When IM2 (aqueous Si–O cleavage by HF2⁻, Si(OSiH3)F2-OSiH3 cluster model of SiO2) (3 further explicit waters, etchant at 1 mol/L, associative path; at this point: adduct) is calculated with B3LYP-D4/C-PCM, the Si–O_LG distance (LG: leaving group) is 1.742 Å. When the initial uptake of bis(cyclopentadienyl)cobalt after the inhibitor bis(dimethylamino)dimethylsilane (100 Pa; a layer with a one-molecule gap in each cell wherever it stays, which leaves SiOCH with none) on bare Cu(111) versus methylated amorphous SiO2 (a model of SiOCH), with 2.8 Si-CH3 and 1.4 OH per nm² (precursor at 10 Pa) is calculated with transition-state theory on optB88-vdW//r2SCAN+rVV10 (no better than guessing on published processes) (remark: r2SCAN+rVV10 missed its lab check on sticking probabilities; first steps on ideal surfaces, not a film's selectivity; one patch of a glass that a learned potential made; the slab may have a lower form; this approach missed its lab check on selectivity; uptake on Cu(111) may be too high), the log10[uptake rate on Cu(111) / uptake rate on SiOCH] at 150 °C is 6.9, the log10[uptake rate on Cu(111) / uptake rate on SiOCH] at 250 °C is 4.5 and the log10[uptake rate on Cu(111) / uptake rate on SiOCH] at 350 °C is 3.0.